{"formula": "amorphous InGaZnO4 (cooled at 270 K/ps)", "case": "O atom (bonded to 3 In and 1 Zn; 3.43 Å from the defect) at an O vacancy holding one H (charge +1; as H on metal; the missing O was bonded to 1 In and 3 Zn; nearest metals Zn at 1.9 Å, Zn at 2.3 Å, In at 2.6 Å, Zn at 2.9 Å and Ga at 3.2 Å)", "xc": "LAK on r²SCAN geometries", "remark": "such values missed their lab check; a learned potential made the glass; includes a lasting rearrangement of the glass", "quadrupole coupling C_Q of ¹⁷O [MHz]": 2.81}
{"formula": "amorphous ternary oxide containing indium and zinc in a mole ratio of 1 to 1", "case": "In atom (bonded to 4 O and 1 H; to 5 O without the defect; 1.90 Å from the defect) at an O vacancy holding one H (charge +1; as H on metal; the missing O was bonded to 1 In and 3 Zn; nearest metals Zn at 1.9 Å, In at 1.9 Å, Zn at 2.1 Å, Zn at 2.6 Å and Zn at 3.3 Å)", "xc": "r2SCAN", "remark": "not checked against measurements; a learned potential made the glass; without the cell's charged background, about 0.2 eV higher per unit of positive charge; with the core hole its sign may differ", "initial-state In 1s binding-energy shift (relative to its element's mean in the defect-free film) [eV]": 0.75, "initial-state In 1s binding-energy shift (relative to the same atom without the defect) [eV]": 0.60}